{"compound": "In6MoO12", "space_group": "R-3", "system": "(0001) surface", "method": "r2SCAN+rVV10", "ionization potential [eV]": 7.2}
{"compound": "Ba2Cu2S3(310)", "space_group": "C2/m, no. 12", "method": "r2SCAN", "ionization potential [eV]": 3.5}
{"compound": "chalcopyrite-type ZnGeP2(110)", "method": "r2SCAN+rVV10", "ionization potential [eV]": 5.6}
{"compound": "Li5ReO5(001)", "space_group": "C2/m, no. 12", "method": "r2SCAN", "ionization potential [eV]": 1.7}
{"compound": "MgCd2ZnTe4(102)", "space_group": "I-42m, no. 121", "method": "r2SCAN", "ionization potential [eV]": 5.7}
{"compound": "FeAsTe(100)", "space_group": "P21/c, no. 14", "system": "nonmagnetic calculation", "method": "r2SCAN+rVV10", "ionization potential [eV]": 5.0}
{"compound": "2H-BaNiO3(10-10)", "system": "nonmagnetic calculation", "method": "r2SCAN", "ionization potential [eV]": 3.9}
{"compound": "Sr3NiIrO6(11-20)", "space_group": "R-3c, no. 167", "method": "r2SCAN", "ionization potential [eV]": 2.2}
{"compound": "CsHoTe2(10-10)", "space_group": "P63/mmc, no. 194", "method": "r2SCAN+rVV10", "remark": "4f levels left out", "ionization potential [eV]": 4.1}
{"compound": "MnAl2O4(001)", "space_group": "Imma, no. 74", "method": "r2SCAN", "ionization potential [eV]": 6.3}
{"compound": "TlIn2GaTe4(010)", "space_group": "I222, no. 23", "method": "r2SCAN+rVV10", "ionization potential [eV]": 5.3}
{"compound": "TlTiSbO6(0001)", "space_group": "P312, no. 149", "method": "r2SCAN", "ionization potential [eV]": 7.5}